compound & symmetry & case & theory & remark & hole effective mass (harmonic mean over directions) [mₑ] \\
\hline
tetragonal Cu2InAlSe4 & I-4 & +1.5% uniaxial strain along [100] & PBEsol & doubtful: the gap is so narrow that the bands may be inverted & 0.127 \\
cubic Sr3AsCl3 & Pm-3m & - & RPBE+D3 & - & 0.381 \\
β-germanium(IV) nitride & - & +2.4% biaxial strain in the (0001) plane & PW91 & doubtful & 2.677 \\
monoclinic In3Ga2AlP6 & Cm & - & r2SCAN & - & 0.264 \\